* orthorhombic HfPb intermetallic (Cmcm): PBEsol density 14.00 g/cm³, mean distance to the nearest neighbour 2.986 Å, lattice constant a 4.177 Å, lattice constant b 5.132 Å, lattice constant c 8.537 Å, mean distance from the Pb site to its 9 nearest neighbours 3.167 Å
* orthorhombic CoPt5 intermetallic (Amm2): PBEsol density 19.70 g/cm³, mean distance to the nearest neighbour 2.662 Å, lattice constant a 4.543 Å, lattice constant b 2.719 Å, lattice constant c 14.11 Å, mean distance from the Pt site to its 12 nearest neighbours 2.746 Å
* tetragonal scandium rhodium gold boride (Sc2Rh4Au2B) (I4/mmm): r2SCAN density 11.25 g/cm³, mean distance to the nearest neighbour 2.254 Å, lattice constant a 5.783 Å, lattice constant c 8.002 Å, mean distance from the Au site to its first shell of neighbours 2.139 Å
* monoclinic Ir4BSi (C2/m): r2SCAN density 16.31 g/cm³, mean distance to the nearest neighbour 2.115 Å, lattice constant a 5.561 Å, lattice constant b 5.730 Å, lattice constant c 5.313 Å, β of the conventional cell 103.7 °
* Sr2OSe (P4/nmm): HSE06 density 4.505 g/cm³, mean distance to the nearest neighbour 2.586 Å, lattice constant a 4.648 Å, lattice constant c 9.222 Å, mean distance from the Sr site to its first shell of neighbours 2.438 Å
* tetragonal XeCl4 (I4/m), P = 4 GPa: r2SCAN+D3(BJ) density 3.338 g/cm³, mean distance to the nearest neighbour 2.291 Å, mean distance from the Cl site to its first shell of neighbours 1.984 Å
* tetragonal barium scandium tin oxide (Ba2ScSnO6) (P4/mmm), P4/mmm atomic arrangement with 67% mixed pairs: r2SCAN density 6.167 g/cm³, mean distance to the nearest neighbour 2.237 Å
* monoclinic titanium tungsten platinum silicide (TiWPt2Si2) (P21/m): r2SCAN density 12.79 g/cm³, mean distance to the nearest neighbour 2.423 Å, lattice constant a 6.305 Å, lattice constant b 3.841 Å, lattice constant c 7.269 Å, β of the conventional cell 90.39 °
* ZrHf3N4 (Cmmm): PBEsol density 12.38 g/cm³, mean distance to the nearest neighbour 2.238 Å, lattice constant a 6.374 Å, lattice constant b 9.016 Å, lattice constant c 3.186 Å, mean distance from the Hf site to its 6 nearest neighbours 2.244 Å
* W2Zr2Se3Te5 (P3m1): rev-vdW-DF2 density 7.636 g/cm³, mean distance to the nearest neighbour 2.723 Å, lattice constant a 3.609 Å, lattice constant c 27.48 Å, mean distance from the Zr site to its 6 nearest neighbours 2.788 Å
* orthorhombic silver lithium titanium sulfide (Ag2Li2TiS4) (Aem2): PBEsol density 3.654 g/cm³, mean distance to the nearest neighbour 2.361 Å, lattice constant a 8.183 Å, lattice constant b 8.417 Å, lattice constant c 10.71 Å
* cubic selenium disulfide (Pa-3): r2SCAN+D3(BJ) density 4.049 g/cm³, mean distance to the nearest neighbour 2.522 Å, lattice constant a 6.169 Å, shortest distance from Se to another atom 2.522 Å